{"formula": "Σ19 (532)[1̄11] STGB in fcc Cu", "xc": "r²SCAN", "distance from the center of the largest interstitial hole to the nearest nucleus [Å]": 1.97}
{"formula": "the Σ3 (33-2)/(-1 -1 14)[1-10] asymmetric tilt grain boundary in bcc Mo", "xc": "r²SCAN", "distance from the center of the largest interstitial hole to the nearest nucleus [Å]": 2.10}
{"formula": "the Σ67 (337)[1-10] symmetric tilt grain boundary in fcc Rh", "xc": "r²SCAN", "remark": "a lower structure may exist", "distance from the center of the largest interstitial hole to the nearest nucleus [Å]": 2.08}
{"formula": "C11b WSi₂ grain boundary (asymmetric, 47°, planes (3̄ 7 6̄)/(3̄ 1 6̄))", "xc": "r²SCAN", "remark": "a lower structure may exist", "maximum interstitial hole radius, hole centre to nearest atom centre [Å]": 2.19}
{"formula": "Σ3 (112)[1-10] symmetric tilt grain boundary in bcc Nb", "xc": "r²SCAN", "distance from the center of the largest interstitial hole to the nearest nucleus [Å]": 1.90}
{"formula": "asymmetric 90° grain boundary (1 -1 0)/(0 0 -1) in D023 Al3Zr", "xc": "r²SCAN", "maximum interstitial hole radius, hole centre to nearest atom centre [Å]": 2.46}
{"formula": "the asymmetric 59° grain boundary (-3 1 7)/(0 0 -1) in MnP-type NiSi", "xc": "r²SCAN", "remark": "a lower structure may exist", "maximum interstitial hole radius, hole centre to nearest atom centre [Å]": 2.19}
{"formula": "the Σ35 (513)[11-2] symmetric tilt grain boundary in rock-salt ZrN", "xc": "r²SCAN", "distance from the center of the largest interstitial hole to the nearest nucleus [Å]": 2.26}
{"formula": "β-Sn (102)[010] symmetric tilt grain boundary", "xc": "r²SCAN", "remark": "r2SCAN puts another bulk phase lower; a lower structure may exist; may depend on the cell's size", "distance from the center of the largest interstitial hole to the nearest nucleus [Å]": 2.73}
{"formula": "Σ13(431) symmetric tilt grain boundary about the [1̄11] axis in fcc iridium", "xc": "r²SCAN", "distance from the center of the largest interstitial hole to the nearest nucleus [Å]": 2.25}
{"formula": "Σ11 (332)[1-10] symmetric tilt grain boundary in CsCl-type RhAl", "xc": "r²SCAN", "distance from the center of the largest interstitial hole to the nearest nucleus [Å]": 1.98}
{"formula": "Σ5 (310)[001] symmetric tilt grain boundary in rock-salt TiC", "xc": "r²SCAN", "distance from the center of the largest interstitial hole to the nearest nucleus [Å]": 2.22}
{"formula": "Σ3 (112)[1-10] symmetric tilt grain boundary in rock-salt MgO", "xc": "r²SCAN", "distance from the center of the largest interstitial hole to the nearest nucleus [Å]": 2.08}
{"formula": "the Σ5 (001) twist grain boundary in fcc Al", "xc": "r²SCAN", "distance from the center of the largest interstitial hole to the nearest nucleus [Å]": 2.11}
{"formula": "the Σ3 (11-1)/(-1-15)[1-10] asymmetric tilt grain boundary in CsCl-type RuAl", "xc": "r²SCAN", "distance from the center of the largest interstitial hole to the nearest nucleus [Å]": 2.06}
{"formula": "CsCl-type NiAl containing a Σ17 (530)[001] symmetric tilt boundary", "xc": "r²SCAN", "distance from the center of the largest interstitial hole to the nearest nucleus [Å]": 2.10}
{"formula": "(323) twin boundary in MoSi₂ with the C11b structure", "xc": "r²SCAN", "distance from the center of the largest interstitial hole to the nearest nucleus [Å]": 2.05}
{"formula": "asymmetric 45.0° grain boundary (4 -4 1)/(-1 -14 10) (Σ99) in L12 Al3Sc", "xc": "r²SCAN", "maximum interstitial hole radius, hole centre to nearest atom centre [Å]": 2.39}
{"formula": "Σ13(431) symmetric tilt grain boundary about the [1̄11] axis in fcc silver", "xc": "r²SCAN", "distance from the center of the largest interstitial hole to the nearest nucleus [Å]": 2.21}
{"formula": "Σ = 3 [11̄0] (110)//(114) asymmetrical tilt boundary in NaCl-type TaC", "xc": "r²SCAN", "distance from the center of the largest interstitial hole to the nearest nucleus [Å]": 1.95}
{"formula": "(325̄2) twin interface in TaN (WC type)", "xc": "r²SCAN", "distance from the center of the largest interstitial hole to the nearest nucleus [Å]": 2.04}
{"formula": "asymmetric 61.9° grain boundary (1 -5 5)/(-7 -1 1) (Σ17) in A15 Mo3Al", "xc": "r²SCAN", "remark": "may depend on the cell's size", "maximum interstitial hole radius, hole centre to nearest atom centre [Å]": 2.18}
{"formula": "Σ49 (9-14)[11-2] symmetric tilt grain boundary in bcc Ta", "xc": "r²SCAN", "remark": "may depend on the cell's size", "distance from the center of the largest interstitial hole to the nearest nucleus [Å]": 2.12}
{"formula": "Σ33(714)[112̄] symmetric tilt GB in bcc W", "xc": "r²SCAN", "distance from the center of the largest interstitial hole to the nearest nucleus [Å]": 2.21}